Computed values

rev-vdW-DF2//r2SCAN+rVV10 gives Si2Cl6 adsorbate on a bare α-Al2O3(0001) slab (intact molecule, surface coverage 0.73 nm^-2) (remark: not checked against measurements; at best metastable, as a reacted form is lower in r2SCAN+rVV10) an adsorbate binding energy Eb (more negative = stronger binding) of -0.85 eV. rev-vdW-DF2//r2SCAN+rVV10 predicts that TiCl4 adsorbed on GaAs(100)-(2×2), ending in As-S pairs (intact molecule, surface coverage 0.78 nm^-2) (remark: not checked against measurements) has an adsorbate binding energy Eb (more negative = stronger binding) of -0.56 eV. r2SCAN+rVV10//rev-vdW-DF2 gives MoOBr2 adsorbate on Mo5Si3(110), Si-terminated (remark: the same calculation in rev-vdW-DF2 missed its lab check) an adsorption energy ΔE_ads (exothermic negative) of -4.46 eV and a formation energy ΔEf with respect to solid molybdenum and gaseous HBr, H2O and H2 of -3.67 eV. RPBE//rev-vdW-DF2 predicts that SiCl2 on Ni(111) (remark: the same calculation in rev-vdW-DF2 missed its lab check) has an adsorption energy ΔE_ads (exothermic negative) of -2.00 eV and a formation energy referenced to gas-phase HCl, SiH4 and H2 of -2.08 eV. r2SCAN+rVV10 gives H2O adsorbed on hydroxylated anatase TiO2(001), with 4.7 terminal OH per nm² (coverage 0.78 per nm², intact) (remark: not checked against measurements; the real surface's reconstruction is left out) an adsorbate binding energy Eb (more negative = stronger binding) of -0.71 eV. RPA+rSE@PBEsol//r2SCAN+rVV10 gives BCl3 adsorbate on Si(111) with a complete Si–H termination layer (intact molecule, surface coverage 0.87 nm^-2) (remark: not checked against measurements) an adsorbate binding energy Eb (more negative = stronger binding) of -0.25 eV. rev-vdW-DF2//r2SCAN+rVV10 gives WF6 on fluorinated monoclinic HfO2(-111) with 18.3 F/nm² (intact molecule, surface coverage 0.76 nm^-2) (remark: not checked against measurements; the surface is metastable, as it has a lower form; a bond of the surface opens) an adsorbate binding energy Eb (more negative = stronger binding) of -0.27 eV. r2SCAN+rVV10//rev-vdW-DF2 predicts that WOI on W(110) (remark: the same calculation in rev-vdW-DF2 missed its lab check) has an adsorption energy ΔE_ads (exothermic negative) of -7.05 eV and a formation energy ΔEf with respect to solid tungsten and gaseous HI, H2O and H2 of -2.99 eV. rev-vdW-DF2//r2SCAN+rVV10 predicts that SiH2(NHtBu)2 adsorbed on amorphous SiO2 with 4.1 Si-CH3 per nm² (coverage 0.69 per nm², intact) (remark: not checked against measurements; one small patch, and a learned potential made the glass) has an adsorbate binding energy Eb (more negative = stronger binding) of -0.63 eV. HSE06-D3//r2SCAN+rVV10 gives SOCl2/β-Si3N4(0001) with 6.0 NH2 and 6.0 NH per nm² (intact molecule, surface coverage 0.67 nm^-2) (remark: not checked against measurements) an adsorbate binding energy Eb (more negative = stronger binding) of -0.79 eV. r2SCAN+rVV10//rev-vdW-DF2 predicts that HBr adsorbed on Si-terminated tetragonal MoSi2(112) (remark: the same calculation in rev-vdW-DF2 missed its lab check) has an adsorption energy ΔE_ads (exothermic negative) of -0.32 eV. HSE06-D3//r2SCAN+rVV10 gives CF2 on a suspended single layer of MoS2 (intact molecule, surface coverage 0.72 nm^-2) (remark: not checked against measurements) an adsorbate binding energy Eb (more negative = stronger binding) of -0.18 eV. optB88-vdW//rev-vdW-DF2 predicts that c-[CH2CH2CH2CHCH] adsorbed on NbSi2(10-12) with Si termination (remark: the same calculation in rev-vdW-DF2 missed its lab check) has an adsorption energy ΔE_ads (exothermic negative) of -1.08 eV and a formation energy ΔEf with respect to gaseous CH4 and H2 of 3.72 eV. rev-vdW-DF2 predicts that Ti(OiPr)4 adsorbed on Ru(0001), with a quarter layer of O in hcp hollows (2×2) (intact molecule, surface coverage 0.57 nm^-2) (remark: not checked against measurements) has an adsorbate binding energy Eb (more negative = stronger binding) of -2.08 eV. r2SCAN+rVV10 predicts that atomic O adsorbed on bare Re(0001) (coverage 0.95 per nm²) (remark: this method missed its lab check) has an adsorbate binding energy Eb (more negative = stronger binding) of -6.74 eV and an Ead referenced to 0.5 O2 of -3.90 eV. optB88-vdW//rev-vdW-DF2 gives SiH3Cl adsorbed on Si-terminated C49-TiSi2(021) (axes a < c < b) (remark: the same calculation in rev-vdW-DF2 missed its lab check) an adsorption energy ΔE_ads (exothermic negative) of -0.39 eV and a formation energy referenced to gas-phase SiH4, HCl and H2 of -1.18 eV. RPBE//rev-vdW-DF2 gives atomic I adsorbed on Si-terminated Mo3Si(110) precovered with 8.9 Si per nm² (surface cell area 1.35 nm²) (remark: the same calculation in rev-vdW-DF2 missed its lab check on clean surfaces) an adsorption energy ΔE_ads (exothermic negative) of -2.05 eV and a ΔΔE_ads vs. clean surface (positive = weaker binding) of -0.03 eV. RPA@PBEsol//r2SCAN+rVV10 predicts that H2O adsorbed on bare Cu2O(111) (coverage 0.81 per nm², intact) has an adsorbate binding energy Eb (more negative = stronger binding) of -1.03 eV. RPBE-D3//r2SCAN+rVV10 predicts that CHF3 adsorbate on dimerized Si0.5Ge0.5(100), 2×1 reconstruction, every dimer atom carrying exactly one Cl (intact molecule, surface coverage 0.82 nm^-2) (remark: not checked against measurements; one random arrangement of the alloy) has an adsorbate binding energy Eb (more negative = stronger binding) of -0.13 eV. rev-vdW-DF2 predicts that MoO2Cl2 on bare beta-Mo2N(001) (intact molecule, surface coverage 0.69 nm^-2) (remark: the same calculation in r2SCAN+rVV10 missed its lab check; the surface is metastable, as it has a lower form) has an adsorbate binding energy Eb (more negative = stronger binding) of -5.19 eV. rev-vdW-DF2 predicts that Al(CH3CH(CH2)CH3)2(CH3) adsorbed on Al-terminated Al3Ti(110) (remark: this method missed its lab check; some starts fell apart, so it may be short-lived) has an adsorption energy ΔE_ads (exothermic negative) of -1.05 eV and a formation energy E_f with respect to solid aluminum and gaseous CH4 and H2 of 4.84 eV. r2SCAN+rVV10//rev-vdW-DF2 gives Co/Si-terminated CoSi(100) with adsorbed PF3 (remark: the same calculation in rev-vdW-DF2 missed its lab check; the slab's lower magnetic state isn't used) an adsorption energy ΔE_ads (exothermic negative) of -2.22 eV and a formation energy referenced to gas-phase HF, PH3 and H2 of -3.62 eV. CCSD(T)-corrected RPA+rSE//r2SCAN+rVV10 predicts that HfCl4 on 4H-SiC(0001) terminated by one OH group per surface Si atom (intact molecule, surface coverage 1.02 nm^-2) (remark: not checked against measurements; the cluster correction is less sure than usual; an idealized termination) has an adsorbate binding energy Eb (more negative = stronger binding) of -0.37 eV. r2SCAN+rVV10//rev-vdW-DF2 gives WOF3 adsorbed on Si-terminated tetragonal WSi2(112) (remark: the same calculation in rev-vdW-DF2 missed its lab check; some starts fell apart, so it may be short-lived) an adsorption energy ΔE_ads (exothermic negative) of -3.66 eV and a formation energy ΔEf with respect to solid tungsten and gaseous HF, H2O and H2 of -3.57 eV.